Simulation summary

β-Si3N4(0001) with 6.0 NH2 and 6.0 NH per nm², N atom (in a molecule with no bond to the surface; bonded to 2 C and Si; accepting an H bond from N; one of 2 alike) of intact adsorbed SiH2(NEt2)2, coverage 0.67 per nm² / PBEsol ΔSCF on r²SCAN+rVV10 geometries (remark: its lab check passed, but had no case like this) / core-level N 1s binding energy (from the vacuum level of the adsorbate-free surface, calibrated to one measured line): 402.85 eV / core-level N 1s binding-energy shift (relative to the substrate's own line): 2.30 eV
SiH$_3$Cl adsorbed on the CH$_3$-precovered, Si-terminated C54-TiSi$_2$(111) surface (10.3 CH$_3$/nm²), 1.36 nm² cell / rev-vdW-DF2 (remark: this method missed its lab check on clean surfaces; the surface itself rearranges; the layer rearranges into a lower form than its reference; the layer has a lower arrangement that the search missed; may include a further rebuilding of the surface) / adsorption energy (negative if bound): -0.29 eV
pristine anatase TiO$_2$(001), etch step *TiCl2 + HCl(g) → *TiCl2-Cl + H (on 1 O) (HCl splitting its H-Cl bond; once the site has reacted with 2 HCl), 1.28 nm² cell / r²SCAN+rVV10 (remark: not checked against measurements; the reference surface relaxed to a lower form; the surface is metastable, as it has a lower form) / activation barrier (from the adsorbed state): 0.05 eV / transition-state energy (relative to the separated reactants): -0.25 eV / reverse barrier: 0.56 eV / overall barrier (largest rise from any state to a later one): 0.05 eV
α-cristobalite SiO2(101) with 4.9 single silanols per nm², N atom (in C9H17HfN2; bonded to 2 C and Hf; accepting an H bond from O; one of 2 alike) of the adsorbed product of the step O-H* + HfCp(NMe2)3 → O-Hf(C5H5)(NMe2)2* + HNMe2, coverage 0.61 per nm² / r²SCAN ΔSCF on r²SCAN+rVV10 geometries (remark: not checked against measurements; the product may have lower forms) / core-level N 1s binding-energy shift (relative to N bonded to 2 C and Hf in gaseous HfCp(NMe2)3, a mean over 3 such atoms): 0.64 eV / initial-state part of the N 1s shift (relative to N bonded to 2 C and Hf in gaseous HfCp(NMe2)3, a mean over 3 such atoms): 1.11 eV / final-state (screening) part of the N 1s shift (relative to N bonded to 2 C and Hf in gaseous HfCp(NMe2)3, a mean over 3 such atoms): -0.47 eV
Si(111), with one OH on each top Si atom, after replacing 7.8 OH per nm² by Cl, removal of one surface atom as SiCl2(g), 1.15 nm² cell / r²SCAN+rVV10 (remark: not checked against measurements; an upper bound) / removal energy (at the easiest site found, with any ligands taken from the surface): 5.92 eV
SiC (P6$_3$mc), interstitial Na at the Si core of the Frank partial of vacancy type, 4H polytype, Burgers vector 1/4[0001], line along ⟨11-20⟩, fault plane (0001), lowest core structure found, one defect per 12.3 Å of line / r2SCAN meta-GGA (remark: not checked against measurements) / transition level above the bulk valence band (+2/+1, at the core): 0.70 eV / transition level above the bulk valence band (+1/0, at the core): 1.33 eV
reaction of Ta(OH)$_2$F$_3$ with H$_2$O to form Ta(OH)$_3$F$_2$ and HF in the gas phase / transition-state theory with Eckart tunneling on ωB97M-V//ωB97X-D3(BJ) (remark: this method missed its lab check on rates) / log10 of the reaction probability per collision (100 °C, high-pressure limit): -6.4 / log10 of the reaction probability per collision (200 °C, high-pressure limit): -5.7 / log10 of the reaction probability per collision (300 °C, high-pressure limit): -5.3 / log10 of the reaction probability per collision (400 °C, high-pressure limit): -5.0
a-InGaZnO$_4$ (cooling rate 3 K/ps), Zn atom (bonded to 3 O and 1 H; to 4 O without the defect; 1.65 Å from the defect) at an O vacancy holding one H (charge -1; as H on metal; the missing O was bonded to 2 In and 1 Zn; nearest metals In at 1.8 Å, In at 1.9 Å, Zn at 2.2 Å, Ga at 3.3 Å and Zn at 3.5 Å) / r2SCAN meta-GGA (remark: not checked against measurements; a learned potential made the glass; it may ionize in a larger cell; metals trap two of the electrons, and in HSE06 such forms are almost never as stable as charge +1; without the cell's charged background, about 0.2 eV higher per unit of positive charge; with the core hole its sign may differ) / initial-state Zn 1s binding-energy shift (relative to its element's mean in the defect-free film): 0.66 eV / initial-state Zn 1s binding-energy shift (relative to the same atom without the defect): 0.10 eV
rs-MgO (16-f.u. supercell, 4 Mg replaced with Ba), one quasi-random cell, stress-free, space group P1 / DFT (PBEsol) (remark: not checked against measurements; the rock-salt cell is probably only metastable; the rock-salt cell is partly reconstructed) / lowest zone-center optical phonon (32-atom cell, no LO-TO splitting): 48 cm-1
MgSiO$_3$ with an amorphous structure, one N2 molecule, at one cell's lowest site, centred 2.5 Å from the nearest atom of the undisturbed glass, closest contact N to Mg 2.44 Å, at rest / r²SCAN+rVV10 (remark: a learned potential made the glass; bonds of the glass change) / harmonic wavenumber of the guest with the glass held still (highest mode): 2480 cm-1 / harmonic wavenumber of the guest with the glass held still (2nd highest mode): 230 cm-1 / harmonic wavenumber of the guest with the glass held still (3rd highest mode): 210 cm-1 / harmonic wavenumber of the guest with the glass held still (4th highest mode): 190 cm-1 / harmonic wavenumber of the guest with the glass held still (5th highest mode): 140 cm-1 / harmonic wavenumber of the guest with the glass held still (6th highest mode): 110 cm-1
cubic Y$_2$O$_3$ (Ia-3), Ni$_{i}$ migration, path: the lowest for long-range travel, charge 0 / r2SCAN meta-GGA (remark: not checked against measurements) / lowest principal value of the saddle's elastic dipole less the ground state's orientation average (positive if it expands the crystal): -8.2 eV / middle principal value of the saddle's elastic dipole less the ground state's orientation average (positive if it expands the crystal): -3.6 eV / highest principal value of the saddle's elastic dipole less the ground state's orientation average (positive if it expands the crystal): 0.4 eV
monoclinic Hf$_{0.5}$Zr$_{0.5}$O$_2$, space group P21/c, with Ga on 3.12% and P on 3.12% of cation sites, stress-free, one quasi-random Hf15Zr15GaPO64 cell / DFT (PBEsol) (remark: not checked against measurements) / energy relative to the polar Pca21 phase: -58.5 meV per formula unit